{"formula": "monoclinic La3AgO5", "sg": "No. 11", "xc": "r2SCAN meta-GGA", "E_form [eV atom⁻¹]": -3.08}
{"formula": "Ac2O2Se", "sg": "P-3m1", "xc": "the Bethe-Salpeter equation (on r²SCAN's bands)", "BSE-calculated electron–hole binding energy of the lowest-lying spin-singlet exciton [eV]": 0.252, "splitting between the lowest singlet and the first non-dark singlet [meV]": 0.000}
{"formula": "monoclinic Y5Sb3O14", "sg": "No. 11", "case": "no spin", "xc": "r2SCAN meta-GGA", "E_form [eV atom⁻¹]": -2.93}
{"formula": "orthorhombic SrMgIn2O5", "sg": "No. 63", "xc": "r2SCAN meta-GGA", "E_form [eV atom⁻¹]": -2.35}
{"formula": "monoclinic Ti2Nb3C", "sg": "No. 12", "xc": "r2SCAN meta-GGA", "E_form [eV atom⁻¹]": -0.33}
{"formula": "monoclinic NdInVN3", "sg": "No. 14", "xc": "r2SCAN meta-GGA", "ρ [g/cc]": 6.53, "signed distance to the hull of all other phases (positive above) [meV/atom]": 53, "density of states at the Fermi energy [per eV per atom]": 0.21}
{"formula": "Ga3Al2N5", "sg": "Cmc21", "xc": "r2SCAN meta-GGA", "magnetic moment [Bohr magnetons per atom]": 0.00}
{"formula": "BaMn2N2", "sg": "P3", "xc": "r2SCAN meta-GGA", "magnetic moment [Bohr magnetons per atom]": 0.13}
{"formula": "cubic Zr3Mn2GaN", "sg": "No. 227", "xc": "r2SCAN meta-GGA", "magnetic moment [Bohr magnetons per atom]": 0.00}
{"formula": "monoclinic LiNiB", "sg": "No. 14", "xc": "r2SCAN meta-GGA", "atomic volume [Å³ per atom]": 10.5}
{"formula": "rhombohedral Cd3P2", "sg": "No. 148", "xc": "HSE06 with spin-orbit coupling", "offset of the lowest direct bandgap above the fundamental bandgap (HSE06 hybrid functional with spin–orbit interaction) [eV]": 0.00, "SOC-induced band gap narrowing (HSE06) [eV]": 0.00}
{"formula": "monoclinic Al2SiO5", "sg": "No. 12", "xc": "r2SCAN meta-GGA", "shear modulus [GPa]": 121, "Young modulus [GPa]": 297, "experimental value": "Al2SiO5 (sillimanite, Pnma): shear modulus 91.5 GPa (single crystal, 298 K, isotropic aggregate value), Young's modulus 235.9 GPa"}
{"formula": "hexagonal SrCO3", "sg": "No. 189", "xc": "r2SCAN meta-GGA", "B0 [GPa]": 84, "experimental value": "SrCO3 (strontianite (aragonite type), Pnma): bulk modulus 59 GPa (single crystal, 298 K, adiabatic, from single-crystal stiffnesses, Brillouin spectroscopy)"}
{"formula": "monoclinic Ni6Ir", "sg": "No. 15", "xc": "r2SCAN meta-GGA", "maximum local moment m_max [μ_B]": 0.88, "μ_0M_s [T]": 0.78, "magnitude of the spin polarisation P at the Fermi energy [%]": 63, "energy of the lowest non-ferromagnetic order relative to the ferromagnetic state [meV per magnetic atom]": 34}
{"formula": "tetragonal GdInO2", "sg": "No. 129", "xc": "r2SCAN meta-GGA", "remark": "the magnetic order is undecided", "maximum local moment m_max [μ_B]": 6.83, "μ_0M_s [T]": 0.00, "magnitude of the spin polarisation P at the Fermi energy [%]": 0.00, "energy of the lowest non-ferromagnetic order relative to the ferromagnetic state [meV per magnetic atom]": -4}
{"formula": "tetragonal MnRhZnAl2", "sg": "No. 107", "xc": "r2SCAN meta-GGA", "ρ [g/cc]": 6.73, "cohesive energy [eV atom⁻¹]": 4.00, "density of states at the Fermi energy [per eV per atom]": 0.197}
{"formula": "olivine MgCoSiO4", "xc": "r²SCAN+U", "ρ [g/cc]": 3.97, "signed distance to the hull of all other phases (positive above) [meV/atom]": 13}
{"formula": "monoclinic BaNiInO4", "sg": "No. 4", "xc": "r²SCAN+U", "atomic volume [Å³ per atom]": 17.4}
{"formula": "SmCr2Si2", "sg": "P4/nmm", "xc": "r2SCAN meta-GGA", "shear modulus [GPa]": 46, "Young modulus [GPa]": 118}
{"formula": "trigonal Cu2Ni3S4", "sg": "No. 150", "case": "no spin", "xc": "r²SCAN+rVV10", "atomic volume [Å³ per atom]": 13.5}
{"formula": "trigonal NiAl2ZrN4", "sg": "No. 156", "xc": "r2SCAN meta-GGA", "atomic volume [Å³ per atom]": 10.6}
{"formula": "orthorhombic SrCoO2", "sg": "No. 29", "xc": "r2SCAN meta-GGA", "maximum local moment m_max [μ_B]": 2.27, "μ_0M_s [T]": 0.00, "energy of the lowest non-ferromagnetic order relative to the ferromagnetic state [meV per magnetic atom]": -54}
{"formula": "Sn7Ge3", "sg": "P-3", "xc": "r2SCAN meta-GGA", "magnetic moment [Bohr magnetons per atom]": 0.00}
{"formula": "monoclinic AlSiNSeF2", "sg": "No. 14", "xc": "r²SCAN+rVV10", "atomic volume [Å³ per atom]": 13.7}